{"formula": "gas-phase dissociative electron attachment e⁻ + ZrCl3(NMe2) → ZrCl2(NMe2) + Cl⁻", "xc": "B2GP-PLYP-D3(BJ)//ωB97X-D3(BJ)", "remark": "not checked against measurements", "thermochemical threshold energy at 0 K [eV]": 1.55}
{"formula": "clean TiN(100) surface", "case": "reaction WOCl4 → WOCl3* + Cl*, at a gas pressure of 10 Pa, in a 1.16 nm² simulation cell", "xc": "transition-state theory on r2SCAN+rVV10", "remark": "this method missed its lab check on sticking probabilities; the product can fall back, so it assumes a further step that takes 1 s", "log10 of the net rate per site in s⁻¹, ignoring competing reactions (150 °C)": 1.1, "log10 of the net rate per site in s⁻¹, ignoring competing reactions (250 °C)": 0.9, "log10 of the net rate per site in s⁻¹, ignoring competing reactions (350 °C)": 0.8, "log10 of the net rate per site in s⁻¹, ignoring competing reactions (450 °C)": 0.7}
{"formula": "zinc-blende InP", "sg": "F-43m", "case": "Ga on P's site, net spin 2 μB at charge 0 and 1 μB at charge -1", "xc": "HSE06", "remark": "the spin is unsure; the carrier changes its orbital on the way; such barriers missed their lab check, and real ones can be far lower", "Marcus capture barrier (electron capture at charge 0) [eV]": 0.08, "Marcus capture barrier (hole capture at charge -1) [eV]": 0.27}
{"formula": "monoclinic (P21/c) Hf0.5Zr0.5O2 with La on 6.25% of the cation sites and compensating vacancies on 1.56% of the O sites", "case": "stress-free, one quasi-random Hf15Zr15La2O63 cell", "xc": "HSE06 on r2SCAN+rVV10 geometries", "remark": "not checked against measurements", "theoretical band gap (counting any defect levels) [eV]": 5.03}
{"formula": "pseudomorphic Au film on W(100)", "xc": "RPBE", "remark": "the same calculation in r2SCAN+rVV10 missed its lab check on wetting", "energy per atom to add monolayer 1 from the unstrained bulk metal (negative if it wets) [eV]": -0.99, "energy per atom to add monolayer 2 from the unstrained bulk metal [eV]": -0.06, "energy per atom to add monolayer 3 from the unstrained bulk metal [eV]": 0.03, "change in surface energy from the first monolayer, against the bulk metal [J/m²]": -1.55, "binding energy per atom of the first monolayer against free atoms (positive if bound) [eV]": 3.45, "energy per atom to bury the first monolayer under the substrate's top layer [eV]": 2.90}
{"formula": "a single Pd adatom on Ag(111)", "xc": "PBEsol", "remark": "the same calculation in r2SCAN+rVV10 missed its lab check on metal adatoms", "adsorption energy from the free atom (negative if bound) [eV]": -2.974}
{"formula": "AlN (wurtzite), Sr content 12.5% and Ti content 12.5% of cation sites", "case": "zero pressure, one Al36Sr6Ti6N48 SQS", "xc": "r2SCAN+rVV10", "mean Born effective charge of N (perpendicular to c) [e]": -2.70, "mean Born effective charge of N (along c) [e]": -2.81}
{"formula": "wurtzite-type GaN with lutetium substituted on 8.33% of the cation sites", "case": "film orientation (0001), biaxial strain -1%, one Ga44Lu4N48 SQS, switching path: uniform, via layered hexagonal", "xc": "r2SCAN+rVV10", "remark": "this method missed its lab check; real films switch at far lower fields", "intrinsic coercive field from the path's steepest slope (forward) [MV/cm]": 44.8, "intrinsic coercive field from the path's steepest slope (backward) [MV/cm]": 44.9}